First-principles data

CsNaWF6 (No. 163)
functional: r2SCAN+U
electrons per atom (filled shells, Cs 5p): 6.0
band centre from the valence band top (filled shells, Cs 5p): -7.39 eV
electrons per atom (filled shells, W 5d): 3.3
band centre from the valence band top (filled shells, W 5d): -3.99 eV
electrons per atom (filled shells, F 2p): 5.6
band centre from the valence band top (filled shells, F 2p): -4.92 eV

Nd3IrO7 (Pm)
functional: DFT (r2SCAN)
sizes of spin moments without 4f moments (with spin-orbit coupling, Ir): 0.71 μB

Ba2ScO3Cl (No. 129)
functional: DFT (r2SCAN)
r2SCAN gap without the coupling: 3.95 eV

BaCu3Ga2 (No. 12)
functional: DFT (r2SCAN)
nearest neighbours (Cu–Cu): 2.39 Å
nearest neighbours (Cu–Ga): 2.44 Å
nearest neighbours (Ba–Cu): 3.15 Å

Cs4Rb3KH8 (R-3m)
functional: r2SCAN+rVV10
mean Bader charge (Cs): 0.75 e
mean Bader charge (Rb): 0.78 e
mean Bader charge (K): 0.80 e
mean Bader charge (H): -0.77 e

ScHfCuZn (P4mm)
functional: DFT (r2SCAN)
volume: 17.5 Å³ per atom

Sc5Mg2NiPd2 (No. 127)
functional: DFT (r2SCAN)
resistivity times mean free path along worst axis: 22.7 ×10⁻¹⁶ Ω m²

Sr2LaTa3O11 (No. 71)
functional: DFT (r2SCAN)
mean Bader basin volume (Sr): 17.8 Å³
mean Bader basin volume (La): 17.5 Å³
mean Bader basin volume (Ta): 9.1 Å³
mean Bader basin volume (O): 14.8 Å³

CaTiIr2Si (No. 119)
functional: DFT (r2SCAN)
absorption of a small sphere in water (400 to 700 nm): 12 μm²/μm³
absorption of a small sphere in water (700 to 1350 nm): 6.8 μm²/μm³

V5Ni4P4 (No. 87)
functional: DFT (r2SCAN)
states at the Fermi level per eV per atom of its element (V 3d): 0.95
states at the Fermi level per eV per atom of its element (Ni 3d): 0.52
states at the Fermi level per eV per atom of its element (P 3p): 0.080

CaCuAl3 (No. 62)
functional: DFT (r2SCAN)
interband ε2 (3 eV): 16
interband ε2 (5 eV): 4.7

Er2CuB4O10 (No. 14)
functional: r2SCAN+U
mean Bader charge (Er): 2.26 e
mean Bader charge (Cu): 1.23 e
mean Bader charge (B): 2.43 e
mean Bader charge (O): -1.55 e